Computed values

At the rev-vdW-DF2 level, the surface reaction AlH(CH₃)₂(a) → Al(CH₃)₂(a) + H(a) on the Al termination of Al₃Ti(110) in the presence of 17.1 preadsorbed Al atoms per nm² (periodic surface cell of 1.4 square nanometres) (remark: this method puts whole depositions too far uphill) shows a reaction energy (each species adsorbed separately) of 0.19 eV. According to r²SCAN+rVV10, the reaction O-H* + Zr(OMe)4 → O-Zr(OMe)3* + MeOH (first ligand exchange) on hydroxylated m-ZrO₂(1̄11) with 4.5 bridging OH per nm² (computational cell spanning 1.33 nm^2) (remark: not checked against measurements) has a reaction energy (from the separated reactants to the separated products) of -2.81 eV, a reaction energy (from the separated reactants to the adsorbed products, before desorption) of -3.49 eV and a desorption energy of the gaseous product of 0.67 eV.